Simulation summary

[DD-PBE0 on HSE06 geometries] wurtzite GaN, interstitial H adjacent to Li replacing Ga, charge 0, spin 1/2, about Cs symmetry, nucleus: Ga with 4 N at 1.94 to 1.95 Å, 3.53 Å from the atom with the most spin (remark: the isotropic part lacks core polarization): isotropic hyperfine parameter a(⁶⁹Ga) = -13.4 MHz, b(⁶⁹Ga) (axial hf term, A∥ = a + 2b) = 0.47 MHz
[PBEsol on HSE06 geometries] m-ZrO2, Sc replacing Zr adjacent to Ge replacing Zr, charge 0, spin 1/2, about C1 symmetry, nucleus: Zr with 7 O at 2.08 to 2.22 Å, 3.17 Å from the atom with the most spin (remark: a lower, rearranged state exists): ⁹¹Zr quadrupole coupling constant CQ = -24.8 MHz, ∫(ρ↑ − ρ↓) dV over the atom's Voronoi cell = -0.004 electrons
[HISS] ferroelectric orthorhombic HfO2, La replacing Hf, net spin 2 μB at charge +1 and 1 μB at charge 0, in a metastable form at charge 0 (remark: the same atoms are lower as another defect; such values missed their lab check): free-to-bound emission linewidth at 0 K (electron capture in charge state +1) = 0.66 eV
[rev-vdW-DF2] amorphous SiO2 with 4.1 OH per nm², band of the wag of CH2 bonded to C and N (mixed with the umbrella of CH3 bonded to C; 2 modes per cell) at the reacting site before the step (O)2Hf(NEtMe)2* + H2O → (O)2Hf(NEtMe)(OH)* + HNEtMe (earlier: Hf(NEtMe)4 binds at O-H and loses NEtMe as HNEtMe, then the grafted group loses NEtMe as HNEtMe to another O-H), 1.5 nm² cell (remark: not checked against measurements; one small patch, and a learned potential made the glass): infrared intensity I⊥ (per cell, field perpendicular to the surface plane) = 0.2 km/mol
[LAK on r2SCAN geometries] amorphous indium gallium zinc oxide with an atomic ratio of In:Ga:Zn = 2:1:2, O atom (bonded to 1 In, 1 Ga and 1 Zn; 3.71 Å from the defect) at interstitial H (charge -1; as a hydroxyl; nearest metals Zn at 2.3 Å, Zn at 2.4 Å, In at 2.4 Å, Zn at 2.5 Å and Ga at 3.3 Å) (remark: such values missed their lab check; a learned potential made the glass; it may ionize in a larger cell; metals trap two of the electrons, and in HSE06 such forms are almost never as stable as charge +1): C_Q(¹⁷O) = 5.37 MHz
[PBEsol ΔSCF on HSE06 geometries] monoclinic HfO2(001) slab supported on non-crystalline SiO2, Hf atom (bonded to 6 O at 1.92 to 2.35 Å; 3.4 Å from the defect's centre; 1.2 Å into the monoclinic HfO2 from the interface) at an O vacancy (charge 0; 3.4 Å into the monoclinic HfO2 from the interface) in a stack (remark: atoms' shifts narrowly missed their lab check; one small model of the interface; the frozen core made Hf's shifts 21% too large in test molecules): Hf 4f core-level shift relative to the mean binding energy inside the defect-free monoclinic HfO2 = -0.29 eV, Hf 4f core-level shift in the initial-state approximation, referenced to the average over interior sites of defect-free m-HfO2 = -0.26 eV, final-state term of ΔEB(Hf 4f) relative to the mean EB inside defect-free monoclinic HfO2 = -0.03 eV
[HSE06 ΔSCF on r2SCAN geometries] rhombohedral LaAlO3, La monovacancy adjacent to Si replacing Al, charge -2, atom: O with 2 Al at 1.85 to 1.86 Å and 3 La at 2.59 to 2.67 Å, 2.7 Å from the defect (remark: such values missed their lab check): O 1s core-level shift relative to the perfect crystal = -0.49 eV
[r2SCAN] a-Ga-Zn-O (cation ratio Ga:Zn = 2:1), O atom (bonded to 2 Ga and 1 Zn; 2.82 Å from the defect) at interstitial H (charge -1; as H on metal; nearest metals Ga at 1.6 Å, Zn at 1.8 Å, Ga at 2.9 Å, Ga at 3.2 Å and Zn at 3.2 Å) (remark: not checked against measurements; a learned potential made the glass; usually not the lowest form at this charge; without the cell's charged background, about 0.2 eV higher per unit of positive charge; with the core hole its sign may differ): O 1s binding energy shift in the initial-state approximation, relative to the O mean in the pristine film = -0.36 eV, ΔEB(O 1s, initial state) with respect to the same site in the defect-free cell = -0.14 eV
[r2SCAN] a-Ga-Zn-O (cation ratio Ga:Zn = 1:1), O atom (bonded to 2 Ga and 1 Zn; 3.32 Å from the defect) at an O vacancy holding two H (charge +2; as one H on metal and a hydroxyl; the missing O was bonded to 2 Ga and 1 Zn; nearest metals Ga at 1.9 Å, Ga at 1.9 Å, Ga at 3.5 Å, Zn at 3.8 Å and Ga at 3.8 Å) (remark: such values missed their lab check; a learned potential made the glass; includes a lasting rearrangement of the glass; the sign means little, as η is near 1): C_Q(¹⁷O) = -5.13 MHz, η (EFG) = 0.94
[ωB97M-V/SMD//B3LYP-D4] aqueous cleavage of the Si-O bond of Si(OH)3-OC(O)CH3 (a cluster model of deposited SiO2) by water (helped by H3PO4), 3 further explicit waters, etchant at 1 mol/L, associative path (remark: this method missed its lab check): ΔG‡(25 °C, largest rise from reactants or any earlier minimum) = 51.7 kJ/mol, log10(k_Eyring/s⁻¹) per bond at 25 °C with 1 mol/L etchant = 3.7, log_10 of the per-bond second-order Eyring rate constant (M⁻¹ s⁻¹) at 25 °C in the dilute limit = 3.7
[ωB97X-D3(BJ)] product complex of the gas-phase protolysis Ru(Me-amd)2(CO)2 + CH3CH(CH3)OH → Ru(CH3CH(CH3)O)(Me-amd)(CO)2 + HMe-amd, singlet; HMe-amd: N,N'-dimethylacetamidine, Me-amd: N,N'-dimethylacetamidinate: H–N distance (bond formed in the reaction) = 1.05 Å, hydrogen-nitrogen bond order from Mayer analysis for the bond that the reaction forms = 0.83
[r2SCAN+rVV10] beryllium- and hafnium-codoped wurtzite AlN, with 8.33% and 8.33% of cation sites occupied, respectively, stress-free, one quasi-random Al40Be4Hf4N48 cell, uniform polarization reversal through the layered hexagonal structure: volume per cation at the transition state = 19.94 Å3, c/a ratio at the saddle point = 1.284, theoretical bandgap (at the transition state) = 2.65 eV